According to r2SCAN ΔSCF on r2SCAN+rVV10 geometries, a surface O atom (bonded to Si, and to Al of the adsorbate; 0.3 Å below the adsorbate-free surface's top heavy atom) beside the adsorbed product of the step O-AlEt2* + H2O → O-AlEt(OH)* + C2H6 (earlier: AlEt3 monomer binds at O-H and loses Et as C2H6) on α-cristobalite SiO2(101) surface with 4.9 single silanol groups per nm² (coverage 0.61 per nm²) (remark: its lab check passed, but had no case like this; the product may have lower forms) has a core-level O 1s binding energy (from the vacuum level of the adsorbate-free surface, calibrated to one measured line) of 536.76 eV, a core-level O 1s binding-energy shift (relative to the substrate's own line) of -1.21 eV, an initial-state part of the O 1s shift (relative to the substrate's own line) of -1.15 eV and a final-state (screening) part of the O 1s shift (relative to the substrate's own line) of -0.06 eV.
According to r2SCAN ΔSCF on r2SCAN+rVV10 geometries, a surface O atom (bonded to 2 Hf, and to Si of the adsorbate; level with the adsorbate-free surface's top heavy atom) beside reacted SiMe3Cl (split into C3H9Si (on O) and Cl (on Hf)) on (001) facet of monoclinic-phase HfO2, fluorinated to 7.6 bridging F per nm² (coverage 0.95 per nm²) (remark: its lab check passed, but had no case like this; one of several forms of this termination; the surface is metastable, as it has a lower form; other products may be lower) has a core-level O 1s binding energy (from the vacuum level of the adsorbate-free surface, calibrated to one measured line) of 537.05 eV, a core-level O 1s binding-energy shift (relative to the substrate's own line) of 0.61 eV, an initial-state part of the O 1s shift (relative to the substrate's own line) of 0.12 eV and a final-state (screening) part of the O 1s shift (relative to the substrate's own line) of 0.49 eV.
According to r2SCAN ΔSCF on r2SCAN+rVV10 geometries, a surface O atom (bonded to H and Al, and to Ga of the adsorbate; level with the adsorbate-free surface's top heavy atom) beside intact adsorbed GaMe3 on am-Al2O3 with a surface OH concentration of 7.2 per nm² (coverage 0.90 per nm²) (remark: its lab check passed, but had no case like this; one small patch, and a learned potential made the glass; the surface is metastable, as it has a lower form; a bond of the surface opens) has a core-level O 1s binding energy (from the vacuum level of the adsorbate-free surface, calibrated to one measured line) of 537.04 eV, a core-level O 1s binding-energy shift (relative to the substrate's own line) of 1.01 eV, an initial-state part of the O 1s shift (relative to the substrate's own line) of 0.31 eV and a final-state (screening) part of the O 1s shift (relative to the substrate's own line) of 0.70 eV.